DFT results

PET-OMat-S (machine-learned potential) predicts that rhombohedral ZnRu4V3 (R-3m, no. 166) has a lowest optical-branch frequency at the BZ center (negative for an imaginary mode) of 127.0 cm⁻¹. PBEsol gives the (11-20) surface plane of rhombohedral Zn4CdSe4Te (R3m, no. 160) (film thickness 6.1 Å) a γ_surf of 0.33 J m-2. r²SCAN predicts that a neutral Au_In center (site 1 of 5) in trigonal SnIn5Au3 (P3m1, no. 156) (36-atom supercell) has a mean radial shift ⟨Δr⟩ of the defect's first neighbours (negative if inward) of -0.041 Å and a maximum host-atom displacement Δr_max of 0.129 Å. r²SCAN predicts that tetragonal Th2Ge (I4/mcm, no. 140) has a density of states N(E) averaged over approximately EF ± 0.2 eV of 0.614 states/eV per atom. r²SCAN+D4 gives Ga substituting for Zn (site 5 of 5) in Mg3Zn5S5Te3 (P3m1) (1 in 15) (remark: doubtful: the moment doesn't fit the electron count, so bands are partly filled on this k-mesh) a computed largest energy gap near the Fermi level of 0.782 eV and a computed energy gap between occupied and unoccupied states of 0.000 eV. r²SCAN+rVV10 predicts that a Hg_Al center (3-fold site) in hexagonal Al3Ir (P63/mmc, no. 194) (x_Hg = 4.17%) has a density of states N(E) averaged over approximately EF ± 0.4 eV of 0.170 states/eV per atom. PBEsol gives a neutral V_Ru center in tetragonal Zn2RuY (I4/mmm, no. 139) (32-site supercell, all Δμ = 0 relative to the elemental phases) a defect formation energy of 1.11 eV. r²SCAN predicts that a Se_O center (site 2 of 3) in orthorhombic ZnNa2Si2O6 (Fdd2, no. 43) (substituted fraction x = 1/24) has a length of lattice vector a of 7.204 Å, a unit-cell parameter b of 21.69 Å, a unit cell dimension c of 7.514 Å, a mean separation between the doped site and its nearest neighbour (NN) of 2.187 Å and a ΔV/V (per-atom volumes) of 4.388 %.